low-temperature Ir2LaSi2
functional: DFT (r2SCAN)
resistivity times mean free path, ρλ (along c): 11.59 10⁻¹⁶ Ω m²

hexagonal WC (space group P-6m2, #187)
functional: DFT-PBEsol
resistivity times mean free path, ρλ (along c): 27.89 10⁻¹⁶ Ω m²

tetragonal ordered Zr0.5Ti0.5N (space group P4/mmm, #123), 1 + 1 superlattice
functional: DFT-PBE
resistivity times mean free path, ρλ (along c): 6.403 10⁻¹⁶ Ω m²

L11 CuPt, at 15 GPa
functional: DFT-PBE
resistivity times mean free path, ρλ (along c): 14.16 10⁻¹⁶ Ω m²

NaTl-type AlLi, -3% uniaxial strain along [111]
functional: PW91
resistivity times mean free path, ρλ (along c): 57.50 10⁻¹⁶ Ω m²
energy relative to the unstrained cell: 5.405 meV/atom
uniaxial stress, positive in tension: -3.912 GPa

CuAl2-type In2Ag, +1% biaxial strain in the (001) plane, other dimensions held
functional: DFT-PBEsol
resistivity times mean free path, ρλ (along c): 9.688 10⁻¹⁶ Ω m²
mean in-plane stress, positive in tension: 1.483 GPa

alpha-ThSi2-type LaSi2 (space group I41/amd), on the lattice of SrSi2
functional: DFT (r2SCAN)
resistivity times mean free path, ρλ (along c): 16.78 10⁻¹⁶ Ω m²

Zr2Si (space group I4/mcm)
functional: DFT-PBEsol
resistivity times mean free path, ρλ (along c): 12.26 10⁻¹⁶ Ω m²